At the r²SCAN+U level, Ga₂MnNa₂O₆ (C2/m, #12) shows an average net Bader charge per Na atom of 0.88 e, an average net Bader charge per Mn atom of 1.99 e, an average net Bader charge per Ga atom of 1.96 e and an average net Bader charge per O atom of -1.28 e.

At the HSE06 level, C26H20B2Cl2N4O4 (P-1) shows a calculated direct band gap of 1.89 eV and a calculated SOC-corrected band gap of 1.89 eV.

At the r2SCAN level, Nb₃BaO₇N (Cm, #8) shows a mean Bader basin volume V_Bader of Ba of 26.2 Å^3, a mean Bader basin volume V_Bader of Nb of 9.8 Å^3, a mean Bader basin volume V_Bader of O of 15.2 Å^3 and a mean Bader basin volume V_Bader of N of 17.0 Å^3.

At the r2SCAN level, CuPd₂Ca₂ (Immm, #71) (remark: metallic, and in good metals electrons carry most of the heat) shows a carrier thermal conductivity at room temperature according to the Wiedemann–Franz law of 93 W/mK, a bulk modulus divided by modulus of rigidity of 2.49, a longitudinal sound velocity of 4.41 km s⁻¹, a vt of 2.26 km s⁻¹, an average sound velocity of 2.53 km s⁻¹, a Debye temp. of 275 K and a minimum lattice thermal conductivity of 0.66 W/mK.

At the r2SCAN level, Ga₇Fe₅Sc (Imm2, #44) shows a ρλ along the worst axis of 24.6 ×10⁻¹⁶ Ω m² and a spin polarization of the current of 50 %.

According to r2SCAN, CdBiS₂Cl (Pnma, #62) has a compression modulus of 42 GPa.

According to r2SCAN, Ba5YO6 (C2/m) has a C11 of 141 GPa, a C12 of 57.0 GPa, a C13 of 54.5 GPa, a C22 of 134 GPa, a C23 of 51.0 GPa and a C33 of 141 GPa.

According to r²SCAN+U, Ta₂FeMg₂O₈ (C2/c, #15) has a mean Bader basin volume V_Bader of Mg of 4.7 Å^3, a mean Bader basin volume V_Bader of Fe of 9.6 Å^3, a mean Bader basin volume V_Bader of Ta of 9.4 Å^3 and a mean Bader basin volume V_Bader of O of 13.6 Å^3.

At the r²SCAN+U level, MnTeO₂ (R3̄m, #166) shows a Mn spin moment magnitude (with SOC) of 4.11 μB.

According to r2SCAN, Fe5Co (C2/m) has a partial DOS of Fe 3d states at EF per eV and Fe atom of 0.48 and a partial DOS of Co 3d states at EF per eV and Co atom of 0.20.

At the r2SCAN level, SrFe2Ga3 (Cmcm) shows a largest magnetic moment from the spin density integrated over an atomic sphere of 2.65 μB and an altermagnetic stabilisation energy, min E_other − min EAM of -403 meV per magnetic atom.

According to r2SCAN, Y5Sc (P-62m) has a compression modulus of 44 GPa.

According to r²SCAN+SOC, C₁₃H₈Br₂O (Ccc2, #37) has a valence-band spin splitting of 0.00 meV and a conduction-band spin splitting of 0.00 meV.

According to HSE06, Sn₃MnKO₈ (Cm, #8) has a calculated direct band gap of 1.55 eV and a calculated SOC-corrected band gap of 1.53 eV.

At the r²SCAN+U level, TiCo₂Sr₃O₉ (C2, #5) shows a partial DOS of Sr 4d states at EF per eV and Sr atom of 0.005, a partial DOS of Co 3d states at EF per eV and Co atom of 0.058, a partial DOS of Ti 3d states at EF per eV and Ti atom of 0.015 and a partial DOS of O 2p states at EF per eV and O atom of 0.13.

At the r2SCAN level, CsBiSe₂O₈ (R3̄, #148) shows an average volume per atom of 18.5 Å³/atom.

According to r²SCAN+rVV10, Rb₄HBr₂Cl (P2/m, #10) has an n-type DOS effective mass of 2.5 m₀, an effective density of states for electrons at room temperature of 1e+20 cm^-3, an energy separation between the two lowest conduction bands of 0.45 eV, a hole mass of 9.5 m₀, a valence band DOS mass of 11 m₀ and a valence-band effective DOS at room temperature of 8.6e+20 cm^-3.

At the r2SCAN level, the 237Np Mössbauer parameters of NpMg₃Li₂S₆ (C2/m, #12) shows a Np IS vs. NpAl₂ of -4 mm/s.

At the r²SCAN+rVV10 level, ScBi₂Tl₃Te₆ (C2/m, #12) shows a Tl 6s electron count per atom (filled states) of 1.9, a band center ε_6s − E_VBM of occupied Tl states of -5.26 eV, a Tl 6p electron count per atom (filled states) of 1.1, a Bi 6s electron count per atom (filled states) of 2.0, a band center ε_6s − E_VBM of occupied Bi states of -11.12 eV and a Bi 6p electron count per atom (filled states) of 2.5.

According to r2SCAN, SrAs (Immm, #71) has a non-SOC r2SCAN band gap of 0.10 eV.

At the r2SCAN level, Ru₅VY₂Si₂ (P4/mbm, #127) shows a ΔEf of -0.64 eV per atom.

According to r²SCAN+rVV10, LuSBr (Pmmn, #59) has an electron effective mass along a of 0.36 m₀, a c-axis electron effective mass of 0.96 m₀ and an effective electron mass in the b direction of 1.4 m₀.

According to r2SCAN, AlIr₃Ti₂ (Cmmm, #65) has an average volume per atom of 14.5 Å³/atom.

At the r²SCAN+rVV10 level, cubic perovskite ZrBaS₃ shows a bulk modulus divided by modulus of rigidity of 1.82, a longitudinal sound velocity of 5.70 km s⁻¹, a vt of 3.21 km s⁻¹, an average sound velocity of 3.57 km s⁻¹, a Debye temp. of 363 K and a minimum lattice thermal conductivity of 0.78 W/mK.